formula  symmetry  case  theory  strain energy [meV/atom]  uniaxial normal stress (compression negative) [GPa]
MgSiO3 (magnesium metasilicate)  No. 161  -1.6% [1-100] uniaxial strain  revPBE  2.816  -6.056